O3 on acac-precovered Ru(0001) (2.5 acac/nm²), 1.59 nm² cell, acac: acetylacetonate by rev-vdW-DF2 (remark: includes a transfer of charge that depends on the cell, and is probably overstated; an adsorbed state may be short-lived; only a state on top of the layer, and a chemisorbed one may have been missed; it may split as it lands) => longest O-O bond length within the adsorbate 1.35 Å
O3 adsorbed on the Rh(111) surface with 1.9 preadsorbed EtCp ligands per nm², in-plane cell area 1.57 nm² by rev-vdW-DF2 (remark: includes a transfer of charge that depends on the cell, and is probably overstated; an adsorbed state may be short-lived; only a state on top of the layer, and a chemisorbed one may have been missed; it may split as it lands) => longest O-O bond length within the adsorbate 1.33 Å